DFT results

Calculations on BFe2O6Rh in Pm with r2SCAN+U yield a net magnetization of 0.00 μ_B/atom.
Calculations on BeLiSb in P4/nmm with r²SCAN yield a net magnetization of 0.00 μ_B/atom.
With PBEsol, we obtain for Al26B54Lu in P6/mmm a net magnetization of 0.00 μ_B/atom.
With r²SCAN, we obtain for CsNb7W2Si18N36 in P-6m2 a net magnetization of 0.00 μ_B/atom.
Calculations on Hf2Te in C2/m with PBEsol yield a net magnetization of 0.00 μ_B/atom.
Calculations on Ga2InTe3 in C2/m with r2SCAN+rVV10 yield a net magnetization of 0.00 μ_B/atom.
Calculations on NiIr2Sn3 in Cmmm with r²SCAN yield a net magnetization of 0.00 μ_B/atom.
With r2SCAN+rVV10, we obtain for Zn in R-3m a net magnetization of 0.00 μ_B/atom.
Calculations on Mn4NiSn4 in P4/mcc with r²SCAN yield a net magnetization of 0.00 μ_B/atom.
Calculations on Ac3Ge13Ru4 in Pm-3n with r²SCAN yield a net magnetization of 0.00 μ_B/atom.
With r²SCAN, we obtain for BFe4Pt5 in P1 a net magnetization of 1.33 μ_B/atom.
With r²SCAN, we obtain for AlC3Ta2Ti2 in R-3m a net magnetization of 0.00 μ_B/atom.
With r²SCAN, we obtain for AlO4V2 in R3m a net magnetization of 0.29 μ_B/atom.
Calculations on Ca3(PO4)2 (tricalcium phosphate) in P21/c with r²SCAN yield a net magnetization of 0.00 μ_B/atom.
With r²SCAN, we obtain for Al2CoRu2Ti in P3m1 (remark: the magnetic order is undecided) a net magnetization of 0.00 μ_B/atom.
Calculations on AlCCoMn2 in P4/mmm with r²SCAN yield a net magnetization of 1.44 μ_B/atom.